First-principles data

Crystal & Space group & Case & Theory & Remark & Result \\
\hline
zinc-blende InP & F-43m & P on In's site next to Si on In's site, charge +1, atom: Si with 4 P at 2.20 to 2.31 Å, part of the defect & DFT-r2SCAN & - & net Bader charge on Si in the ground state 1.88 e \\
the reaction SiHCl3* → SiHCl2* + Cl* on Si-terminated TaSi2(10-12) precovered with 7.9 CH3 per nm² & - & 1.53 nm² cell & r2SCAN+rVV10//rev-vdW-DF2 & the same calculation in rev-vdW-DF2 missed its lab check on clean surfaces' barriers; the surface itself rearranges; the layer has a lower arrangement that the search missed; the barrier may be too high, as the path starts above the reactants' lowest state; the layer rearranges into a higher form than its reference, and a lower one may exist; the barrier may be too low, as DFT didn't follow the whole path & activation barrier relative to the adsorbed reactant 2.09 eV \\
amorphous indium zinc oxide with an atomic In:Zn ratio of 2:1 & - & In atom (bonded to 4 O; to 5 O without the defect; 1.98 Å from the defect) at an O vacancy (charge 0; the missing O was bonded to 3 In; nearest metals In at 1.6 Å, In at 2.0 Å, In at 2.4 Å, Zn at 3.1 Å and In at 3.5 Å) & DFT-r2SCAN & not checked against measurements; a learned potential made the glass; with the core hole its sign may differ & initial-state contribution to the In 1s binding energy shift from the average over In atoms in the defect-free film 0.42 eV; In 1s binding energy shift in the initial-state approximation, relative to the same atom without the defect 0.71 eV \\
nitrogen at the coincidence interface joining Mo(110) to a graphene bilayer & - & most stable interstitial site, one solute atom per 1.12 nm², matched at 16:22 surface cells, rotated by 6.2°, graphene strained by -0.1% and -2.6% & r2SCAN+rVV10 & not checked against measurements; an idealized interface, with no sites tried inside the graphene & solute trapping energy relative to an interstitial site in bulk Mo, negative if trapped -1.65 eV \\
amorphous InGaZnO4 (cooled at 3 K/ps) & - & O atom (bonded to 1 In and 2 Zn; 3.75 Å from the defect) at interstitial H (charge +1; as a hydroxyl; nearest metals Ga at 2.5 Å, In at 2.7 Å, Ga at 2.9 Å, In at 3.1 Å and Zn at 3.1 Å) & DFT-r2SCAN & not checked against measurements; a learned potential made the glass; without the cell's charged background, about 0.2 eV higher per unit of positive charge; with the core hole its sign may differ & initial-state contribution to the O 1s binding energy shift from the average over O atoms in the defect-free film -0.87 eV; O 1s binding energy shift in the initial-state approximation, relative to the same atom without the defect 0.05 eV \\
Ge(100)-(2×1):Cl with Cl–Ge–Ge–Cl dimers & - & Ru atom (in O4Ru; bonded to 4 O) of reacted RuO4 (inserted into a surface bond), θ = 0.78 nm⁻² & HSE06 ΔSCF on r2SCAN+rVV10 geometries & its lab check passed, but had no case like this; its calibration, in a metal, may not carry over; other products may be lower; less sure, as electrons probably drifted into a level that the hole pulls down; less sure for a transition metal in a compound & Ru 3d5/2 binding energy (referenced to the vacuum level of the adsorbate-free surface, calibrated to one measured line) 288.76 eV \\
monoclinic HfO2 & P21/c & Si on Hf's site next to Sn on Hf's site, charge -1, spin 1/2, about C1 symmetry & PBEsol on HSE06 geometries & this charge is never the stable one & total hafnium spin population 0.08 electrons; total oxygen spin population 0.55 electrons; total silicon spin population 0.01 electrons; total tin spin population 0.36 electrons \\
Ni(CO) on Al/Ni-terminated NiAl(110) with 4.3 preadsorbed Al(CH$_{3}$) per nm² & - & 0.94 nm² surface supercell & rev-vdW-DF2 & - & sum of net atomic Bader charges over the adsorbate -2.27 e; ΔWF on adsorption 0.60 eV; highest harmonic wavenumber of the adsorbate 1964 1/cm \\